Simulation summary

compound & symmetry & functional & result \\
\hline
orthorhombic AlGa$_{4}$In$_{2}$Sb$_{7}$ & Imm2 & PET-OMAD-S+D3(BJ) (machine-learned potential) & atomic volume 29.2 A^3/atom \\
orthorhombic GeSi$_{11}$ & Pmm2 & PET-OMAD-S (machine-learned potential) & Debye temperature derived from elastic moduli 528.9 K \\
orthorhombic MoLuN$_{3}$ & Cmcm & DFT-PBEsol & m$_{e}$* 0.71 m0 \\
tetragonal GaNaI$_{4}$ & I-4 & evGW0@r²SCAN & calculated direct gap E$_{g}$,dir 5.857 eV \\